DFT results

We ran r2SCAN+rVV10 on CsNbMo2S6 [P-62m, No. 189] and found that its theoretical density is 4.19 g/cm³, its energy above the convex hull of competing phases is -65 meV atom⁻¹ and its cohesive energy is 5.06 eV/atom.
We ran r2SCAN+rVV10 on Rb2PaF7 [C2/c, No. 15] and found that its theoretical density is 5.50 g/cm³ and its cohesive energy is 5.27 eV/atom.